DFT results

With rev-vdW-DF2, we obtain for COOH adsorbed on the Mo (110) facet a shortest bond from adsorbate O to surface Mo of 2.19 Å, a shortest bond from adsorbate C to surface Mo of 2.16 Å, a longest O-C bond length within the adsorbate of 1.37 Å and a O-H bond length within the adsorbate of 0.98 Å. With rev-vdW-DF2, we obtain for OH on bare beta-Mo₂N(001) (molecular adsorbate, areal density 0.69 nm⁻²) (remark: the surface is metastable, as it has a lower form) a shortest bond from adsorbate O to surface Mo of 1.95 Å.